Y6SiTe3Se2 in C2/m by r2SCAN+rVV10 -> NN Y–Si separation 2.78 Å, NN Y–Se separation 2.89 Å, NN Y–Te separation 3.09 Å
In2ZnPdIr2Zr3 in Amm2 by r²SCAN -> NN Pd–Zn separation 2.55 Å, NN Pd–In separation 2.68 Å, NN Ir–Zn separation 2.71 Å, NN Zr–Ir separation 2.77 Å
YCeBr5 in P2_1/m by r2SCAN+rVV10 -> NN Y–Br separation 2.87 Å, NN Ce–Br separation 3.01 Å
Sn2CeNaBr8 in P2/m by r2SCAN+U -> NN Sn–Br separation 2.87 Å, NN Ce–Br separation 2.92 Å, NN Na–Br separation 2.95 Å
Ti2Ta in P6/mmm by r²SCAN -> shortest Ta–Ta bond length 2.73 Å, shortest Ti–Ti bond length 2.73 Å
VSnTlI6 in P312 by r2SCAN+U+rVV10 -> NN V–I separation 2.84 Å, NN Sn–I separation 3.02 Å, NN Tl–I separation 3.40 Å
CuCaF5 in C2/c by r²SCAN -> NN Cu–F separation 1.84 Å, NN Ca–F separation 2.20 Å
ZnPtCoTi in F-43m by r²SCAN -> NN Co–Zn separation 2.61 Å, NN Ti–Co separation 2.61 Å, NN Ti–Pt separation 2.61 Å
HfLiKTe3 in P2_1/m by r2SCAN+rVV10 -> NN Li–Te separation 2.70 Å, NN Hf–Te separation 2.80 Å, NN K–Te separation 3.49 Å
Cs6Au2OCl2 in C2/m by r2SCAN+rVV10 -> NN Cs–O separation 2.84 Å, NN Cs–Cl separation 3.37 Å, NN Cs–Au separation 3.54 Å
Ru2CuRbO8 in R-3 by r²SCAN -> NN Ru–O separation 1.73 Å, NN Cu–O separation 2.02 Å, NN Rb–O separation 3.01 Å
MnCoIrGa in F-43m by r²SCAN -> NN Co–Ga separation 2.57 Å, NN Mn–Co separation 2.57 Å, NN Mn–Ir separation 2.57 Å